Computed values

## Cu3SbSe4 (I-42m)
DFT-PBEsol results
DOS near EF (about ±0.2 eV): 0.329 states/eV per atom